Compound, Space group, Method, Theoretical VBM–CBM gap [eV]
CsAgYBr5, C2/c, HSE06, 4.2
YVN2, P63/mmc, r²SCAN, 0.2
HfNb(PO4)3, R3c, HSE06, 4.7
C12H8Cl5NO, P-1, HSE06, 4.2